First-principles data

[HSE06 on r2SCAN geometries] underdense amorphous InGaZnO4 of density 5.24 g/cm³, H atom (neighbours Zn at 1.75 Å (which has 2 O), In at 1.81 Å (4 O); nearest O at 2.74 and 2.81 Å) at an O vacancy holding one H (charge -1; as H on metal; the missing O was bonded to 1 In and 2 Zn; nearest metals Zn at 1.9 Å, In at 2.4 Å, Zn at 2.8 Å, Ga at 3.2 Å and Ga at 3.4 Å) (remark: such values missed their lab check, which had only other elements; a learned potential made the glass; metals trap two of the electrons, and in HSE06 such forms are almost never as stable as charge +1; the sign means little, as η is near 1): C_Q(²H) = 0.041 MHz, quadrupolar asymmetry = 0.96
[DFT (r2SCAN)] amorphous In-Ga-Zn oxide (In:Ga:Zn = 2:1:3), H atom (of a hydroxyl; nearest O at 1.012 and 1.53 Å; its O has Zn at 1.98 Å (which has 4 O), In at 2.17 Å (4 O), In at 2.21 Å (6 O)) at interstitial H (charge -1; as a hydroxyl; nearest metals Zn at 2.4 Å, Ga at 2.5 Å, In at 2.7 Å, In at 2.7 Å and In at 2.7 Å) (remark: such values missed their lab check, which had only other elements; a learned potential made the glass; metals trap two of the electrons, and in HSE06 such forms are almost never as stable as charge +1; includes a lasting rearrangement of the glass): C_Q(²H) = 0.162 MHz, quadrupolar asymmetry = 0.04
[LAK on r2SCAN geometries] In-Ga-Zn oxide (amorphous, 2:2:1 metal atomic ratio), H atom (of a hydroxyl; nearest O at 0.980 and 2.03 Å; its O has Ga at 1.93 Å (which has 4 O), Zn at 2.05 Å (4 O), In at 2.24 Å (6 O)) at interstitial H (charge +1; as a hydroxyl; nearest metals Ga at 2.4 Å, Zn at 2.6 Å, In at 2.7 Å, Ga at 2.8 Å and In at 2.9 Å) (remark: such values missed their lab check, which had only other elements; a learned potential made the glass): C_Q(²H) = 0.250 MHz, quadrupolar asymmetry = 0.02
[HSE06 on r2SCAN geometries] In-Ga-Zn oxide (amorphous, 3:1:2 metal atomic ratio), H atom (of a hydroxyl; nearest O at 0.979 and 1.80 Å; its O has Zn at 2.14 Å (which has 5 O), In at 2.15 Å (6 O), In at 2.57 Å (6 O)) at interstitial H (charge +1; as a hydroxyl; nearest metals Zn at 2.4 Å, In at 2.5 Å, In at 2.7 Å, Ga at 3.0 Å and In at 3.0 Å) (remark: such values missed their lab check, which had only other elements; a learned potential made the glass): C_Q(²H) = 0.253 MHz, quadrupolar asymmetry = 0.04
[DFT (r2SCAN)] non-crystalline In-Zn oxide of metal composition In:Zn = 1:3, H atom (neighbours Zn at 1.67 Å (which has 3 O), Zn at 1.68 Å (3 O); nearest O at 2.88 and 3.03 Å) at an O vacancy holding one H (charge +1; as H on metal; the missing O was bonded to 1 In and 3 Zn; nearest metals Zn at 1.9 Å, Zn at 1.9 Å, Zn at 2.5 Å, In at 2.7 Å and In at 3.3 Å) (remark: such values missed their lab check, which had only other elements; a learned potential made the glass; the structure isn't a minimum in HSE06): C_Q(²H) = 0.053 MHz, quadrupolar asymmetry = 0.63
[DFT (r2SCAN)] non-crystalline In-Zn oxide of metal composition In:Zn = 1:1, H atom (of a hydroxyl; nearest O at 0.986 and 1.74 Å; its O has In at 2.16 Å (which has 6 O), In at 2.18 Å (5 O)) at interstitial H (charge -1; as a hydroxyl; nearest metals In at 2.6 Å, In at 2.6 Å, Zn at 2.7 Å, In at 2.7 Å and In at 2.9 Å) (remark: such values missed their lab check, which had only other elements; a learned potential made the glass; it may ionize in a larger cell; metals trap two of the electrons, and in HSE06 such forms are almost never as stable as charge +1): C_Q(²H) = 0.235 MHz, quadrupolar asymmetry = 0.07
[DFT (r2SCAN)] amorphous In-Ga-Zn oxide (In:Ga:Zn = 1:1:2), H atom (neighbours Ga at 1.58 Å (which has 3 O), Zn at 2.09 Å (4 O); nearest O at 2.68 and 2.85 Å) at interstitial H (charge -1; as H on metal; nearest metals Ga at 1.6 Å, Zn at 2.1 Å, Zn at 3.0 Å, In at 3.2 Å and Zn at 3.3 Å) (remark: such values missed their lab check, which had only other elements; a learned potential made the glass; usually not the lowest form at this charge; includes a lasting rearrangement of the glass): C_Q(²H) = 0.072 MHz, quadrupolar asymmetry = 0.13
[DFT (r2SCAN)] amorphous In-Ga-Zn oxide (In:Ga:Zn = 1:2:1), H atom (of a hydroxyl; nearest O at 0.966 and 2.67 Å; its O has Zn at 2.03 Å (which has 4 O), Zn at 2.05 Å (4 O), Zn at 2.17 Å (3 O)) at an O vacancy holding two H (charge +2; as one H on metal and a hydroxyl; the missing O was bonded to 1 In, 2 Ga and 1 Zn; nearest metals Zn at 1.8 Å, In at 2.0 Å, Ga at 2.4 Å, Ga at 2.8 Å and Ga at 3.2 Å) (remark: such values missed their lab check, which had only other elements; a learned potential made the glass; includes a lasting rearrangement of the glass): C_Q(²H) = 0.306 MHz, quadrupolar asymmetry = 0.04
[LAK on r2SCAN geometries] amorphous In-Ga-Zn oxide (In:Ga:Zn = 1:3:6), H atom (of a hydroxyl; nearest O at 0.994 and 1.74 Å; its O has Ga at 1.91 Å (which has 5 O), In at 2.23 Å (6 O), Zn at 2.24 Å (6 O)) at interstitial H (charge +1; as a hydroxyl; nearest metals Ga at 2.3 Å, Zn at 2.5 Å, In at 2.6 Å, In at 2.9 Å and Ga at 2.9 Å) (remark: such values missed their lab check, which had only other elements; a learned potential made the glass): C_Q(²H) = 0.204 MHz, quadrupolar asymmetry = 0.06
[DFT (r2SCAN)] non-crystalline Ga-Zn oxide of metal composition Ga:Zn = 5:1, H atom (neighbours Zn at 1.68 Å (which has 3 O), Ga at 1.72 Å (4 O); nearest O at 2.44 and 2.45 Å) at interstitial H (charge -1; as H on metal; nearest metals Zn at 1.7 Å, Ga at 1.7 Å, Zn at 3.1 Å, Ga at 3.2 Å and Zn at 3.2 Å) (remark: such values missed their lab check, which had only other elements; a learned potential made the glass; usually not the lowest form at this charge; includes a lasting rearrangement of the glass): C_Q(²H) = 0.078 MHz, quadrupolar asymmetry = 0.18
[DFT (r2SCAN)] In-Ga-Zn oxide (amorphous, 4:2:3 metal atomic ratio), H atom (neighbours In at 1.83 Å (which has 5 O), In at 2.16 Å (5 O); nearest O at 2.43 and 2.79 Å) at an O vacancy holding one H (charge +1; as H on metal; the missing O was bonded to 3 In; nearest metals In at 2.0 Å, In at 2.5 Å, Zn at 2.8 Å, In at 2.9 Å and In at 3.3 Å) (remark: such values missed their lab check, which had only other elements; a learned potential made the glass): C_Q(²H) = 0.053 MHz, quadrupolar asymmetry = 0.17
[LAK on r2SCAN geometries] a-Ga2O3, H atom (of a hydroxyl; nearest O at 1.012 and 2.56 Å; its O has Ga at 1.88 Å (which has 5 O), Ga at 1.92 Å (5 O)) at interstitial H (charge -1; as a hydroxyl; nearest metals Ga at 2.0 Å, Ga at 2.5 Å, Ga at 2.5 Å, Ga at 3.1 Å and Ga at 3.7 Å) (remark: such values missed their lab check, which had only other elements; a learned potential made the glass; metals trap two of the electrons, and in HSE06 such forms are almost never as stable as charge +1): C_Q(²H) = 0.187 MHz, quadrupolar asymmetry = 0.08
[DFT (r2SCAN)] amorphous In-Ga-Zn oxide (In:Ga:Zn = 10:1:1), H atom (neighbours In at 1.84 Å (which has 4 O), In at 1.99 Å (4 O); nearest O at 2.79 and 2.84 Å) at an O vacancy holding one H (charge +1; as H on metal; the missing O was bonded to 3 In and 1 Zn; nearest metals In at 2.1 Å, In at 2.2 Å, Zn at 2.4 Å, In at 2.8 Å and In at 3.4 Å) (remark: such values missed their lab check, which had only other elements; a learned potential made the glass): C_Q(²H) = 0.056 MHz, quadrupolar asymmetry = 0.20